Computed values

In substituting for Zn in ZnTiSiO5 (space group Cc, no. 9) (1/4 substitution) was studied in DD-r2SCANH, where its calculated HOMO-LUMO energy gap ΔEHL equals 3.028 eV, its M_tot per cell equals 1 μ_B and its maximum spin magnetic moment on a single atom equals 0.761 μ_B.

Sb substituting for Se (site 3 of 7) in InGa7TeSe7 (space group P3m1, no. 156) (1/21 substitution) was studied in rVV10, where its calculated HOMO-LUMO energy gap ΔEHL equals 0.000 eV.